Simulation summary

CsTl(SeO4)2 (R-3) was studied in r2SCAN shifted to the HSE06 gap, where its index of refraction at 589 nm for light polarized perpendicular to the c-axis equals 1.79 and its refractive index for 589 nm light polarised parallel to the c-axis equals 1.80.
Within r²SCAN, Cu3GaSe4 (I-42m) is found to have a shortest Cu–Se bond length of 2.38 angstrom and a shortest Ga–Se bond length of 2.42 angstrom.
Within r²SCAN, Na3Ca(BO3)2 (P-3m1) is found to have an average oxygen spin moment with its induced spin polarisation included of 0.17 μ_B.
Within r2SCAN+rVV10, germanium dibromide (GeBr2) (Cmce) is found to have a formation energy per atom of -0.54 eV atom⁻¹.
Y2MoO6 (I41/acd) was studied in r2SCAN shifted to the HSE06 gap, where its long-wavelength index of refraction equals 2.12, its clamped-ion dielectric permittivity ε(∞) equals 4.48, its index of refraction at 589 nm equals 2.18, its long-wavelength birefringence equals 0.080, its 589 nm birefringence equals 0.090 and its Abbe coefficient equals 26.
Within r2SCAN+rVV10 shifted to the HSE06 gap, Na2CuSnSe4 (I-4) is found to have a long-wavelength index of refraction of 2.63, a clamped-ion dielectric permittivity ε(∞) of 6.92, an index of refraction at 589 nm of 2.54, a long-wavelength birefringence of 0.265, a 589 nm birefringence of 0.302 and a direct-transition absorption onset at α = 1 × 10⁴ cm⁻¹ of 1.52 eV.
Within r²SCAN, Mg2Zr3TiC2 (P3m1) is found to have an electronic DOS at the Fermi energy of 0.69 per eV per atom.
Within r2SCAN+U, La4NiFe3O12 (P-1) is found to have a shear modulus μ of 75.1 GPa, a Young's modulus of elasticity of 196 GPa, a Poisson's ratio of 0.30, a crystallographic density Dx of 6.71 g/cc, a hydrostatic bulk modulus of 166 GPa and a universal anisotropy of 0.13.
Within r2SCAN+U, Cu3CoF8 (P1) is found to have a Vzz at the Co nucleus of 8.89 ×10²¹ V/m², an EFG asymmetry (Co) of 0.30, an absolute value of the nuclear quadrupole coupling constant of cobalt of 90.3 MHz and a Co NQR frequency ν_NQR (highest line) of 19.2 MHz.
Cu2Zn5Ga12 (C2/m) was studied in r²SCAN, where its unscreened plasma frequency equals 5.37 eV, its root-mean-square Fermi velocity equals 8.28 ×10⁵ m/s, its ρ·λ equals 15.1 ×10⁻¹⁶ Ω m², its minimum plasma energy ħω_p equals 4.92 eV, its largest principal plasma frequency equals 5.64 eV and its ρλ along the most favorable axis equals 13.8 ×10⁻¹⁶ Ω m².
Within r²SCAN, Zr6RuRh (I4/mmm) is found to have a shear modulus μ of 49.4 GPa, a Young's modulus of elasticity of 130 GPa, a Poisson's ratio of 0.32, a crystallographic density Dx of 7.73 g/cc, a hydrostatic bulk modulus of 121 GPa and a universal anisotropy of 0.20.
Within r2SCAN+rVV10, C14H22Cu3O16S2 (P-1) is found to have a bulk/shear modulus ratio of 2.99, a longitudinal wave speed cL of 3.69 km/s, a vt of 1.77 km/s, a Debye velocity of 2.00 km/s, a Debye temperature of 278 K and a minimum lattice contribution to the thermal conductivity of 0.88 W m-1 K-1.
Within r²SCAN, Hf4ZrZn (P4/mmm) is found to have an ε″ (interband, 3 eV) of 13 and an ε″ (interband, 5 eV) of 7.9.
Within r2SCAN + SOC, Fe3Zn (Pm-3m) is found to have a spin-only magnetisation of 1.88 T.
Rb2RuBr2Cl4 (I4/mmm) was studied in r2SCAN+rVV10, where its density of states effective mass for electrons equals 3.9 m_0, its Nc at 300 K equals 1.9e+20 cm^-3, its gap to the next-higher conduction band in the same spin channel equals 0.01 eV, its hole eff. mass equals 3.9 m_0, its hole DOS effective mass equals 3.9 m_0 and its effective density of states in the valence band at 300 K equals 1.9e+20 cm^-3.
Within r2SCAN shifted to the HSE06 gap, Ca2La3Si3O13 (P6_3/m) is found to have a long-wavelength index of refraction of 1.93, a clamped-ion dielectric permittivity ε(∞) of 3.72, an index of refraction at 589 nm of 1.99, a long-wavelength birefringence of 0.074, a 589 nm birefringence of 0.336 and a direct-transition absorption onset at α = 1 × 10⁴ cm⁻¹ of 1.44 eV.
Within r²SCAN, Ti6SiSb2 (P-62m) is found to have a K0 of 127 GPa.
Within r²SCAN, Li2HgPb (P4/mmm) is found to have a DOS at EF with SOC of 0.36 per eV per atom.
Within r2SCAN+rVV10, SrCaSn2S4 (P2/m) is found to have an elastic tensor component C44 of 47.3 GPa, an elastic tensor component C55 of 47.5 GPa, an elastic tensor component C66 of 33.9 GPa, an elastic tensor component C15 of -17.4 GPa, an elastic tensor component C25 of 17.6 GPa and an elastic tensor component C35 of 0.0 GPa.
Within r²SCAN, La3InGa3 (C2/m) is found to have a formation energy per atom of -0.69 eV atom⁻¹.
Within r2SCAN shifted to the HSE06 gap, NbNiGa (F-43m) is found to have an absorption coefficient at 589 nm from direct transitions of 66 per μm and a limiting efficiency of a 0.5-micrometre-thick solar cell based on the direct absorption spectrum of 1.6 %.
Within r2SCAN+U, Rb3UF7 (Cm) is found to have a number of electrons in occupied 2p states per F atom of 5.6 and a DOS-weighted average of E − E_VBM over occupied F 2p states of -4.46 eV.
C5H7NO (P2_1/c) was studied in r2SCAN+rVV10, where its hole eff. mass (19° from ab-plane normal) equals 2.6 m_0, its hole eff. mass (19° from a) equals 5.5 m_0 and its mh* (∥ b) equals 16 m_0.
La3Ag5 (Fdd2) was studied in r²SCAN, where its formation energy per atom equals -0.24 eV atom⁻¹.